At the MS-PBEl level, CaCuO2 (space group P4/mmm) (+0.8% biaxial strain in the (110) plane) shows an average volume per atom of 12 Å3/atom.

According to PET-OMat-S (machine-learned potential), HfGa7 (space group Fm-3m) (remark: without LO-TO splitting) has an ω_max(Γ) of 205 cm^-1.

Experiment gives TiCo2Al (Fm-3m) a saturation moment per atom of 0.177 μB (L2_1). At the SOGGA level, L21 TiCo2Al shows a net magnetization of 0.2 μB per atom.

According to DFT (PBEsol), CuPt-ordered Ga2SbAs (space group No. 160) (1 + 1 superlattice) has a density of states N(E) averaged over approximately E_F ± 0.4 eV of 0.053 states/eV per atom.

At the DFT (PBEsol) level, Ca3FeCu2O6 (space group No. 12) shows a density of states N(E) averaged over approximately E_F ± 0.4 eV of 0.217 states/eV per atom, a degree of spin polarisation around E_F of -42.73 %, an arithmetic mean of the Voigt and Reuss shear moduli of 64.87 GPa, a VRH Young's modulus of 167.1 GPa, a highest Gamma-point phonon wavenumber of the calculated cell of 612.8 cm^-1 and a maximum atom-resolved spin moment of 2.520 Bohr magnetons.

According to r²SCAN-L, Sr3Be3SbAs2H3 (space group R3) has a formation enthalpy of -0.8 eV atom⁻¹.

At the MACE-MPA-0 (machine-learned potential) level, ScAgGa (space group P-6m2) shows an average volume per atom of 19 Å3/atom.

According to WC, HfMo2N (space group No. 129) has a density of states N(E) averaged over approximately E_F ± 0.2 eV of 0.488 states/eV per atom.

At the DFT (r2SCAN) level, Cd2Zn5S4Se3 (space group R3m) shows a formation enthalpy of -0.9 eV atom⁻¹.

At the DFT (r2SCAN) level, ScHfS (space group P4/nmm) shows a c-axis resistivity scaling figure of merit (ρ_0λ) of 25.29 10⁻¹⁶ Ω m².

At the WC level, Ti4GaAlN2 (space group No. 187) shows a computed energy gap of 0.0 eV.

At the hybrid DFT (HSE06) level, LaMoGeN (space group P4/nmm) shows an average volume per atom of 17 Å3/atom.

According to r²SCAN+D3(BJ), magnesium germanium diphosphide (MgGeP2) (space group No. 122) (+0.8% uniaxial strain along [001]) has a frequency of the lowest Γ-point optical mode (negative values denote imaginary frequencies) of 112.3 cm^-1, a mean clamped-ion dielectric constant of 8.348 and a long-wavelength index of refraction (isotropic average) of 2.889.

At the DFT (PBEsol) level, CsClF6 (space group No. 148) shows a lattice parameter c of 7.875 Å, a mass density of 3.309 g/cm3 and a nearest-neighbor distance averaged over all atoms of 1.964 Å.

According to DFT (LDA), NbV3Ni8 (space group No. 71) (+0.5% biaxial strain in the (001) plane) has a density of states N(E) averaged over approximately E_F ± 0.4 eV of 0.790 states/eV per atom.

At the DFT (PBEsol) level, RbLi2F3 (space group No. 139) shows an average volume per atom of 12 Å3/atom.

According to PET-OMAD-S (machine-learned potential), Ag2ZnSiSSe3 (space group No. 8) (-0.8% biaxial strain in the (100) plane) has an average volume per atom of 22 Å3/atom.

At the DFT (r2SCAN) level, half-Heusler HfPtGe (space group No. 216) (+1.6% biaxial strain in the (111) plane) shows a strain energy of 8.923 meV per atom and a half-trace of the in-plane stress tensor (compression negative) of 4.663 GPa.

According to r²SCAN+D3(BJ), Sn4S5Se3 (space group Pm) (remark: doubtful) has an effective mass of electrons of 0.39 m0.

According to DFT (PBEsol), NaFeSe3 (space group No. 148) has a Θ_D (elastic) of 156.3 K.

According to DFT (r2SCAN), Ba3CaTe4 (space group No. 65) has a length of lattice vector a of 9.768 Å, a b-axis length of 13.81 Å, a lattice parameter c of 4.883 Å, a mass density of 4.853 g/cm3 and a nearest-neighbor distance averaged over all atoms of 3.395 Å.

At the r²SCAN+SOC level, K2SnHfSe4 (space group No. 10) (+2.25% shear strain between [100] and [010]) shows a strain energy of 1.408 meV per atom and a shear stress component of 0.711 GPa.

According to N12, magnesium carbodiimide (MgCN2) (space group No. 166) has an average volume per atom of 11 Å3/atom.

According to PBEsol+SOC, Y2CrN (space group R-3m) (+1.5% biaxial strain in the (0001) plane) has a net magnetization of 0.9 μB per atom.